Simulation summary

Calculations on a surface F atom (bonded to Ti; level with the surface's top heavy atom; one of 6 alike) of fluorinated rutile TiO2(110), with 5.2 terminal F and 5.2 bridging F per nm² with r2SCAN on r2SCAN+rVV10 geometries (remark: one of several forms of this termination; the surface is metastable, as it has a lower form) yield a net Bader charge of the fluorine atom in the ground state of -0.57 e and a Bader atomic charge q(F) in the core-hole final state, hole charge counted of 0.05 e. With r2SCAN on r2SCAN+rVV10 geometries, we obtain for an F atom (bonded to C, and to Al of the surface) of intact adsorbed CHF3 on bare α-Al2O3(0001) (coverage 0.73 per nm²) a net Bader charge of the fluorine atom in the ground state of -0.69 e, a Bader atomic charge q(F) in the core-hole final state, hole charge counted of 0.02 e and a ΔN_Bader of the adsorbate (core-hole state minus ground state, overestimates charge transfer) of 0.11.